First-principles data

* B2 ZnMn [Pm-3m, No. 221], at the lattice parameters of TaMn: SCAN+rVV10 magnetic moment 1.87 μB/atom
* ScZrN [P-6m2], +0.75% biaxial strain in the (11-20) plane: r2SCAN meta-GGA lowest optical phonon at the zone centre (negative if imaginary) 43.76 cm⁻¹
* ordered LaW2PbSi0.5Ge0.5C [I4mm, No. 107]: LAK density of states within about 0.4 eV of the Fermi level 0.412 states/eV per atom
* SrRu2O6 [P-31m, No. 162], (10-10) biaxial strain, ε = +1.6%: optB88-vdW energy relative to the unstrained cell 2.475 meV/atom, mean in-plane stress, positive in tension 1.836 GPa